Calculated properties

- Cs3 O4 Tc1 [I-42m]: r2SCAN0 calculated band gap 3.13 eV
- Fe3Co2Pt4Ni3 [P2/m]: DFT (r2SCAN) (remark: doubtful: it includes the strain energy of another functional's geometry) formation energy -0.24 eV atom⁻¹